First-principles data

Formula	Symmetry	System	Functional	Remark	Result
C₉H₁₀EuN₃O₉	#2	-	r2SCAN+rVV10	-	J<sub>s</sub> 0.22 T
Nb<sub>2</sub>Pd<sub>8</sub>In	#12	-	r2SCAN	-	imaginary part of the interband dielectric function at 0.5 eV 113; imaginary part of the interband dielectric function at 0.75 eV 63; imaginary part of the interband dielectric function at 1 eV 48; imaginary part of the interband dielectric function at 1.25 eV 33; imaginary part of the interband dielectric function at 1.5 eV 31; imaginary part of the interband dielectric function at 2 eV 26
W<sub>3</sub>O<sub>8</sub>	#13	-	r2SCAN+U	-	elastic modulus c<sub>44</sub> 26.2 GPa; elastic modulus c<sub>55</sub> 39.9 GPa; elastic modulus c<sub>66</sub> 56.0 GPa; elastic modulus c<sub>15</sub> 8.8 GPa; elastic modulus c<sub>25</sub> 5.7 GPa; elastic modulus c<sub>35</sub> 11.8 GPa
Ti<sub>2</sub>NbMn	#123	-	r2SCAN	metallic, and in good metals electrons carry most of the heat	K/G 2.88; compressional wave velocity 5.93 km/s; shear sound velocity 2.89 km/s; v<sub>m</sub> 3.24 km/s; Debye temp. 388 K; minimum lattice thermal conductivity κ<sub>min</sub> 1.1 W/mK
NbNi2Te2Se	P21/m	-	r2SCAN+rVV10	-	incompressibility 38 GPa
Nb<sub>6</sub>VCr	#139	-	r2SCAN	-	Nb 4d projected DOS at the Fermi level (states/eV per Nb atom) 0.89; V 3d projected DOS at the Fermi level (states/eV per V atom) 1.31; Cr 3d projected DOS at the Fermi level (states/eV per Cr atom) 1.22
Fe<sub>14</sub>IrGa	#65	Mössbauer signal from 193Ir nuclei	r2SCAN	-	δ(Ir) relative to metallic Ir 1.02 mm/s
PbIBr	#62	-	HSE06	-	calculated band-gap energy 3.26 eV
YbSc<sub>3</sub>(BO<sub>3</sub>)<sub>4</sub>	#2	-	r2SCAN	-	Yb spin moment magnitude (with SOC) 0.86 μ_B; net μ<sub>spin</sub> (SOC) 0.92 μB per formula unit
K3TlI4	I4/mmm	-	r2SCAN+rVV10	-	effective hole mass parallel to the ab plane 0.38 m_0
GaSnIrS2	Cm	-	r2SCAN	-	V<sub>zz</sub> at the Ga nucleus -14.6 ×10²¹ V/m²; asymmetry parameter of the electric field gradient at Ga 0.06; size of the Ga NMR quadrupolar coupling C<sub>Q</sub> 60.2 MHz; max. NQR freq. (Ga) 30.1 MHz; V<sub>zz</sub> at the Sn nucleus -32.5 ×10²¹ V/m²; asymmetry parameter of the electric field gradient at Sn 0.77
La<sub>2</sub>MgNiO<sub>6</sub>	#12	-	r2SCAN+U	-	electron occupation of the 2p subshell per oxygen atom 4.9; band center ε_2p − E<sub>VBM</sub> of occupied O states -1.98 eV
BiRh<sub>2</sub>Se<sub>2</sub>	#11	-	r2SCAN	-	imaginary part of the interband dielectric function at 3 eV 14; imaginary part of the interband dielectric function at 5 eV 6.6
Sr<sub>3</sub>Pd<sub>7</sub>Pt<sub>2</sub>	#166	-	r2SCAN	-	Sr 4d projected DOS at the Fermi level (states/eV per Sr atom) 0.15; Pd 4d projected DOS at the Fermi level (states/eV per Pd atom) 0.95; Pt 5d projected DOS at the Fermi level (states/eV per Pt atom) 1.48
Nb<sub>6</sub>GaC<sub>4</sub>	#63	-	r2SCAN	-	imaginary part of the interband dielectric function at 0.5 eV 80; imaginary part of the interband dielectric function at 0.75 eV 57; imaginary part of the interband dielectric function at 1 eV 46; imaginary part of the interband dielectric function at 1.25 eV 35; imaginary part of the interband dielectric function at 1.5 eV 27; imaginary part of the interband dielectric function at 2 eV 21
Na<sub>2</sub>CaNiF<sub>6</sub>	#14	-	r2SCAN+U	-	size of the Ca NMR quadrupolar coupling C<sub>Q</sub> 1.27 MHz; max. NQR freq. (Ca) 0.264 MHz; V<sub>zz</sub> at the Ni nucleus -1.07 ×10²¹ V/m²; asymmetry parameter of the electric field gradient at Ni 0.58; size of the Ni NMR quadrupolar coupling C<sub>Q</sub> 4.19 MHz; max. NQR freq. (Ni) 2.21 MHz
Sb<sub>4</sub>S<sub>3</sub>	#166	-	r2SCAN+rVV10	-	electron occupation of the 5s subshell per antimony atom 1.9; antimony 5s band centre (filled states only, Fermi level at zero) -9.11 eV; electron occupation of the 5p subshell per antimony atom 2.7; electron occupation of the 3p subshell per sulfur atom 4.6; sulfur 3p band centre (filled states only, Fermi level at zero) -3.79 eV
TiVCrFe	#99	-	r2SCAN	-	ratio of absorption cross-section to particle volume for a small sphere suspended in water at wavelengths of 400 to 700 nm 9.4 μm²/μm³; ratio of absorption cross-section to particle volume for a small sphere suspended in water at wavelengths of 700 to 1350 nm 4.5 μm²/μm³
K<sub>2</sub>NpCl<sub>6</sub>	#12	-	r2SCAN+rVV10	-	μ_Np 2.85 μ_B
Sr3MgCu3	Cmcm	-	r2SCAN	-	density of electronic states at ε<sub>F</sub> 0.46 per eV per atom
Eu<sub>3</sub>Pd<sub>4</sub>P<sub>4</sub>	#47	-	r2SCAN	-	phosphorus 3p band centre (filled states only, Fermi level at zero) -3.75 eV
Y<sub>3</sub>Ni<sub>2</sub>Sn<sub>2</sub>	#71	-	r2SCAN	-	average volume per atom 23.4 Å^3/atom
CsAgH<sub>2</sub>	#122	-	r2SCAN	-	electron band mass 0.26 m_0
RaTc<sub>2</sub>P<sub>2</sub>	#139	-	r2SCAN	-	unscreened Drude plasma frequency ħω_p 4.01 eV; lowest of the three principal unscreened plasma energies 2.03 eV; lowest plasmon energy ħω_pl 16.90 eV; quasi-static Q<sub>LSPR</sub> (−ε<sub>1</sub>/ε<sub>2</sub>) at 633 nm 0.06; solar absorptance of an opaque sample 52 %; daylight transmission at 10 nm thickness 44 %
Y<sub>2</sub>MgPd<sub>3</sub>Al<sub>4</sub>	#115	-	r2SCAN	-	real dielectric function ε<sub>1</sub>(633 nm) -9.6; imaginary part of the dielectric function at 633 nm 8.6
U(C<sub>2</sub>O<sub>4</sub>)<sub>2</sub>·2H<sub>2</sub>O	#15	-	r2SCAN+rVV10	-	electron band mass 8.10 m_0
SrCo<sub>3</sub>(CO<sub>3</sub>)<sub>4</sub>	#146	-	r2SCAN+U	-	mean Bader effective charge Q<sub>B</sub> of Sr 1.68 e; mean Bader effective charge Q<sub>B</sub> of Co 1.51 e; mean Bader effective charge Q<sub>B</sub> of C 2.38 e; mean Bader effective charge Q<sub>B</sub> of O -1.31 e
Rb<sub>3</sub>PuF<sub>6</sub>	#5	-	r2SCAN+U	-	J<sub>s</sub> 0.27 T
Tl<sub>2</sub>NiF<sub>4</sub>	#139	-	HSE06	-	largest unsigned sphere-projected magnetic moment among nickel sites 1.74 μ_B
CeSeSI<sub>2</sub>	#12	-	r2SCAN+rVV10	-	mean Bader effective charge Q<sub>B</sub> of Ce 1.83 e; mean Bader effective charge Q<sub>B</sub> of Se -0.24 e; mean Bader effective charge Q<sub>B</sub> of S -0.56 e; mean Bader effective charge Q<sub>B</sub> of I -0.51 e
Ba<sub>2</sub>Ga<sub>2</sub>SiO<sub>7</sub>	#4	-	r2SCAN	-	electron band mass 0.42 m_0
Y<sub>5</sub>IrPd<sub>4</sub>	#123	-	r2SCAN	-	ΔH<sub>f</sub> -0.89 eV per atom